{"compound": "gaseous Sn(OH)(acac)", "system": "name: (acetylacetonato)(hydroxo)tin", "method": "ωB97M-V//ωB97X-D3(BJ)", "weight of C-centered 2p orbitals in the relaxed anion's excess-electron orbital [%]": 64, "weight of O-centered 2p orbitals in the relaxed anion's excess-electron orbital [%]": 20, "weight of H-centered 1s orbitals in the relaxed anion's excess-electron orbital [%]": 9, "share of the attached electron's orbital in the relaxed anion not accounted for by the isolated atoms' occupied shells [%]": 4, "r_rms of the extra electron's orbital in the relaxed anion [Å]": 2.1}
{"compound": "gas-phase reaction LaCl → La + Cl", "method": "CCSD(T)//PBE0-D3(BJ)", "remark": "not checked against measurements; a ground state's spin is unsure; spin-orbit coupling is treated only roughly", "ΔH_diss(298 K) of the bond [kJ/mol]": 487.8}
{"compound": "amorphous Al2O3 with 7.2×10¹⁴ OH/cm²", "system": "reaction O-H* + butanal → O-(butanal·H)*, 1.11 nm² cell, gas at 10 Pa", "method": "transition-state theory on HSE06-D3(BJ)//r²SCAN+rVV10", "remark": "r2SCAN+rVV10 missed its lab check on sticking probabilities; includes a surface proton's move; one patch of a glass that a learned potential made; other bonds change too; the slab has a lower form; with estimated vibrations", "log k (base 10, k in s⁻¹) for the surface reaction from the adsorbed state at 250 °C": 2.7}
{"compound": "reaction of the AlN model cluster Al(OH)2(H2O)-NHAl(OH)2(H2O) with HF2⁻ and NH4⁺ in water that breaks the Al–N bond", "system": "3 further explicit waters, etchant at 1 mol/L, its parts already together, a path on which the metal first binds the new group", "method": "PBE0-D3(BJ)/SMD//B3LYP-D4", "remark": "this method missed its lab check; the change with temperature is unreliable; the metal has fewer neighbors than in many solids, so may react far more easily than its film; the metal may hold too few waters; ωB97M-V's barriers on metals are below measured ones; forms with a further bridge, which can be much lower, were left out", "base-10 logarithm of the per-bond Eyring rate in s⁻¹ at 80 °C and a pre-associated etchant concentration of 1 mol L⁻¹": 7.0}
{"compound": "gas-phase reaction Hf(iBu)(NMe2)3 → HfH(NMe2)3 + Me2C=CH2", "method": "PBE0-D3(BJ)", "remark": "not checked against measurements", "ΔrH(298 K) [kJ/mol]": 109.0, "entropy of reaction at 298 K and 1 bar [J/(mol K)]": 170}
{"compound": "reaction of [Si(OH)3(BH3)]⁻ with H2O2 in water to give [Si(OH)3(OBH3)]⁻ and H2O", "system": "undissociated molecules at 1 mol/L in pure water, no explicit solvent", "method": "ωB97M-V/SMD//B3LYP-D4", "remark": "checked against only a few measurements", "reaction free energy at 25 °C [kJ/mol]": -484.8, "electronic energy of reaction [kJ/mol]": -504.2}
{"compound": "clean Co(0001) surface", "system": "C atom (in C8H10O2Ru; bonded to 3 H and C; one of 2 alike) of the adsorbed product of the step Ru(dmbd)(CO)3 → Ru(dmbd)(CO)2* + CO* (dmbd = 2,3-dimethylbutadiene), coverage 1.19 per nm²", "method": "PBEsol ΔSCF on r²SCAN+rVV10 geometries", "remark": "not checked against measurements; the product may have lower forms", "core-level C 1s binding-energy shift (relative to C bonded to 3 H and C in gaseous Ru(dmbd)(CO)3, after adding the adsorbate-free surface's work function) [eV]": -1.41}
{"compound": "aqueous cleavage of the Si-O bond of SiF2-O in the ring SiF2O(SiH2O)3 (a cluster model of SiO2) by HF2⁻", "system": "3 further explicit waters, etchant at 1 mol/L, associative path", "method": "ωB97M-V/C-PCM//B3LYP-D4", "remark": "this method missed its lab check", "ΔG of the reactant complex vs. separated reactants (25 °C) [kJ/mol]": 20.6, "G_rel of the 1st TS (forming Si–F bond, 25 °C, zero at separated reactants) [kJ/mol]": 26.3, "ΔG(INT1, adduct) at 25 °C relative to separated reactants [kJ/mol]": -7.3, "free energy of the second transition state (Si-F bond formation with 2 hydrogen transfers) with respect to the isolated reactants at 25 °C [kJ/mol]": 22.2, "Gibbs free energy of the second intermediate (adduct) relative to the separated reactants at 25 °C [kJ/mol]": 3.8, "relative free energy ΔG of the adduct INT3 at 25 °C with the separated reactants as reference [kJ/mol]": -7.6}
{"compound": "polar orthorhombic (Pca21) ZrO2 with La on 6.25% of the cation sites and compensating vacancies on 1.56% of the O sites, with the dopants filling adjacent cation planes in turn, normal to the polar phase's b axis", "system": "stress-free, Zr30La2O63 cell, uniform polarization reversal through the tetragonal structure", "method": "HSE06 on r²SCAN+rVV10 geometries", "remark": "not checked against measurements", "ferroelectric switching barrier [meV per formula unit]": 37.9}
{"compound": "MeOH adsorbed on Ge(100)-(2×1), with one H on each dimer atom", "system": "coverage 0.78 per nm², intact", "method": "r²SCAN+rVV10", "Bader net charge on the adsorbed molecule or its fragments [e]": -0.02, "change in vacuum level on adsorption [eV]": -0.28}
{"compound": "gaseous CF3CH2OCF2CHF2", "system": "name: 1,1,2,2-tetrafluoroethyl 2,2,2-trifluoroethyl ether", "method": "r²SCAN-D4//ωB97X-D3(BJ)", "remark": "not checked against measurements", "adiabatic EA (anion relaxes to weakly associated fragments) [eV]": 1.10, "VDE of the anionic complex of weakly interacting fragments [eV]": 5.06}
{"compound": "gas-phase reaction SiI2 → SiI + I", "method": "a collision-limit estimate on r²SCAN-D4//PBE0-D3(BJ)", "remark": "not checked against measurements", "log10 of the upper limit to the high-pressure-limit rate constant (s⁻¹) at 200 °C": -14.1, "log10 of the upper limit to the high-pressure-limit rate constant (s⁻¹) at 300 °C": -8.9, "log10 of the upper limit to the high-pressure-limit rate constant (s⁻¹) at 400 °C": -5.2}
{"compound": "the gas-phase oxidative addition Pt(CH2CHCH2)2 + Si2H6 → Pt(CH2CHCH2)2(SiH3)2", "method": "transition-state theory with Eckart tunneling on PW6B95-D3(BJ)//ωB97X-D3(BJ)", "remark": "the same calculation in ωB97M-V missed its lab check on rates; may be far slower at low pressure", "log10 k_HPL at 100 °C (k in cm³/molecule/s)": -20.7, "log10 k_HPL at 200 °C (k in cm³/molecule/s)": -19.4, "log10 k_HPL at 300 °C (k in cm³/molecule/s)": -18.6, "log10 k_HPL at 400 °C (k in cm³/molecule/s)": -18.0}
{"compound": "amorphous In-Ga-Zn oxide (In:Ga:Zn = 1:3:6)", "system": "Zn atom (neighbours O at 1.85, 1.88 and 1.92 Å; nearest metal Zn at 2.89 Å; 4.51 Å from the defect) at an O vacancy (charge +1; the missing O was bonded to 2 Ga and 1 Zn; nearest metals Ga at 1.7 Å, Ga at 1.7 Å, Zn at 2.0 Å, Zn at 3.1 Å and Zn at 3.5 Å)", "method": "DFT-r2SCAN", "remark": "not checked against measurements; a learned potential made the glass; the isotropic part lacks core polarization; this form is never the stable one in HSE06", "⁶⁷Zn Fermi contact coupling constant [MHz]": 16.3, "smallest-magnitude principal value of the ⁶⁷Zn hyperfine tensor [MHz]": 15.5, "intermediate-magnitude principal value of the ⁶⁷Zn hyperfine tensor [MHz]": 16.0, "largest-magnitude principal component of the zinc-67 hyperfine interaction [MHz]": 17.5}
{"compound": "(111) facet of CaF2", "system": "reaction Ca* + 2 F* + 2 Sn(acac)2(g) → Ca vacancy + Ca(acac)2(g) + 2 SnF(acac)(g) at a top Ca atom (originally bonded to 7 F), 1.52 nm² cell", "method": "HSE06-D3(BJ)//r²SCAN+rVV10", "remark": "r2SCAN+rVV10 missed its lab check on which materials etch", "overall energy of reaction per atom etched [eV]": 4.73}
{"compound": "ZrO2 in the amorphous state", "system": "reaction Zr-O + H2O → Zr-OH + H-O of one molecule with one Zr-O bond, mean over 3 typical bonds", "method": "PBE0-D3(BJ) on r²SCAN+rVV10 geometries", "remark": "barely checked against measurements; a learned potential made the glass; probably about 0.2 eV too low, to judge by coupled cluster on molecules; the search is unsure in glasses with a metal; at some sites the attacked bond doesn't fully break", "relative TS energy ΔE_TS (w.r.t. the gas-phase reactant and guest-free glass) [eV]": 1.59}